Calculated properties

| crystal | symmetry | system | method | result |
|---|---|---|---|---|
| MgNi2O4 | I4_1/a | - | r²SCAN+U | energy above hull 33 meV/atom; density 4.92 g/cm³ |
| TiAu(001) surface | P4/mmm | Au termination above Ti and, on the other side, Ti termination above Au | r2SCAN | mean surface energy 1.83 J/m²; mean tensile surface stress averaged over directions 0.2 N/m |